Ti3SeO8 (P1) | ωB97X | computed widest gap near the Fermi level 8.957 eV | computed gap between filled and empty levels 8.957 eV
ordered GaAs0.875Sb0.125 (P3m1), neutral arsenic vacancy (site 5 of 7), supercell of 48 atoms | GGA-PBEsol | computed gap between filled and empty levels 0.000 eV
TiSc3N4 (Pm-3m) | r2SCAN meta-GGA | density of states within about 0.4 eV of the Fermi level 0.168 states/eV per atom
AuPtCa4 (P4/mmm) | DFT-LDA (remark: doubtful: it includes the strain energy of another functional's geometry) | formation energy -0.65 eV per atom
ordered Hg0.5Zn0.5S, slab model of the (110) surface, film thickness ~8 Å, plane indexed on the ordered lattice, Se replacing the outermost S atoms | HSE06 hybrid DFT | computed band gap 2.38 eV
NiRhNb (Amm2) | r2SCAN meta-GGA | density of states within about 0.2 eV of the Fermi level 0.573 states/eV per atom
Sb2Se (P-3m1), neutral antimony-on-selenium antisite defect (6-fold site), 36-atom supercell, Sb-rich conditions | MS1 (remark: doubtful: it includes the strain energy of another functional's geometry) | formation energy 0.31 eV
Mo2WSe3Te3 (Cm), two-dimensional crystal, 1L nanosheet | MS0 | computed smallest direct gap 1.420 eV
MgGePAs (I2_12_12_1) | DFT-LDA (remark: doubtful: it includes the strain energy of another functional's geometry) | formation energy -0.27 eV per atom
InNi2Zr2 (1 1 0) surface (Cmmm), 15.0 Å thick layer | MVS | density of states within about 0.2 eV of the Fermi level 0.812 states/eV per atom
SiO2 (C2/c), tellurium-for-silicon substitution (site 1 of 2), 1 out of 12 | GGA-PBEsol | substitution energy 6.70 eV
MoTaSi2C4 (P3m1), scandium-for-molybdenum substitution, 1 out of 4 | HSE06 hybrid DFT | density of states within about 0.4 eV of the Fermi level 0.239 states/eV per atom
RhPt2 (I41/amd), (001) surface, 17.4 Å film | HSE06 hybrid DFT (remark: doubtful: it includes the strain energy of another functional's geometry) | surface energy 2.41 J/m²
ordered Sn0.5Ge0.5Se0.5Te0.5 (P3m1), chlorine-for-selenium substitution (site 2 of 3), 1 out of 9 | HSE06 hybrid DFT | computed widest gap near the Fermi level 0.525 eV | computed gap between filled and empty levels 0.000 eV
CrP2 (C2/m) | r2SCAN meta-GGA | shortest distance between two atoms 2.176 Å
Pd2ScLa (P4/mmm), neutral palladium-on-scandium antisite defect, 32-atom supercell, referenced to the pure elements | optPBE-vdW (remark: doubtful: it includes the strain energy of another functional's geometry) | formation energy 0.80 eV
Pt3RuY4 (P4/mmm), lanthanum-for-yttrium substitution (14-fold site), 1 out of 16 | r2SCAN meta-GGA | density of states within about 0.4 eV of the Fermi level 0.416 states/eV per atom
TaSc2C2 (C2/c) | GGA-PBEsol | volume 14.2 Å³ per atom
YGe (I4_1/amd) | r2SCAN+rVV10 (remark: doubtful: it includes the strain energy of another functional's geometry) | formation energy -0.99 eV per atom
BiFeBa2O6 (I4/mmm), neutral hydrogen interstitial, supercell of 30 atoms | GGA-PBEsol (remark: not the ground state) | density of states within about 0.4 eV of the Fermi level 0.358 states/eV per atom | spin polarisation near the Fermi level -76.03 % | net spin moment of the cell 8.016 μB | largest spin moment on one atom 2.225 μB
Sn3TaS6Se2 (Pm) | HSE06 hybrid DFT | computed band gap 0.00 eV
P2S3 (Pmn21), sheet, 3 layers | HSE06+D3 | mean distance to the nearest neighbour 2.112 Å | height between the outermost atoms 12.96 Å | mean spacing of the layers 5.282 Å
V2HfP (1 0 0) surface (Cmcm), 6.7 Å thick layer | GGA-PBEsol | computed band gap 0.00 eV
GaBa (P6_3/mmc), neutral interstitial gallium, 24-atom supercell, Ba-rich conditions | GGA-PBEsol (remark: doubtful) | formation energy 0.43 eV